Computed values

* CuSiSbS [R3m]: AFQMC cohesive energy (E$_{coh}$) 3.806 eV per atom
* SbAlSe$_{3}$ [R3m]: AFQMC cohesive energy (E$_{coh}$) 3.444 eV per atom
* Cs$_{2}$MgH$_{4}$ [I4/mmm]: AFQMC cohesive energy (E$_{coh}$) 2.126 eV per atom
* BaCa2PAs [P4mm]: AFQMC cohesive energy (E$_{coh}$) 3.555 eV per atom
* BiPSe$_{2}$I$_{2}$ [Pm]: AFQMC cohesive energy (E$_{coh}$) 2.567 eV per atom
* BiSeCl [P3m1]: AFQMC cohesive energy (E$_{coh}$) 2.923 eV per atom
* Mg$_{2}$C$_{3}$ [Pnnm]: AFQMC cohesive energy (E$_{coh}$) 5.061 eV per atom
* InAl$_{2}$PAs$_{2}$ [Cm]: AFQMC cohesive energy (E$_{coh}$) 3.766 eV per atom
* Rb$_{2}$HSeI [P2$_{1}$/m]: AFQMC cohesive energy (E$_{coh}$) 2.770 eV per atom
* GaAlSeS [P3m1]: AFQMC cohesive energy (E$_{coh}$) 3.919 eV per atom
* In$_{2}$Al$_{2}$As$_{3}$P [Amm2]: AFQMC cohesive energy (E$_{coh}$) 3.570 eV per atom
* AlAs: AFQMC cohesive energy (E$_{coh}$) 3.887 eV per atom [experiment: cohesive energy = 3.78 eV per atom]
* GeO$_{2}$ [I-42d]: AFQMC cohesive energy (E$_{coh}$) 4.994 eV per atom [experiment: GeO2 (phase not stated): cohesive energy = 5.01 eV per atom (heats of formation)]
* rock-salt BaO: AFQMC cohesive energy (E$_{coh}$) 5.112 eV per atom [experiment: cohesive energy = 984 kJ/mol (heats of formation)]
* chalcopyrite BeCN$_{2}$ [I-42d]: AFQMC cohesive energy (E$_{coh}$) 5.665 eV per atom
* Al$_{2}$S$_{2}$ClBr [Cm]: AFQMC cohesive energy (E$_{coh}$) 4.080 eV per atom